Crystal, Space group, Theory, Result
potassium lithium niobium oxide (K2LiNbO4), C2/m, r²SCAN, dNN(Nb–O) 1.84 Å; dNN(Li–O) 1.96 Å; dNN(K–O) 2.62 Å
Pb(OH)Cl, Pnma, r²SCAN, dNN(O–H) 0.97 Å; dNN(Pb–O) 2.40 Å; dNN(H–Cl) 2.66 Å
Ca2Pd5Au12, R-3m, r²SCAN, dNN(Pd–Au) 2.72 Å; dNN(Pd–Pd) 2.78 Å; dNN(Ca–Pd) 3.09 Å
FeV(PO4)2, P21/m, r2SCAN+U, dNN(P–O) 1.51 Å; dNN(Fe–O) 1.91 Å; dNN(V–O) 1.92 Å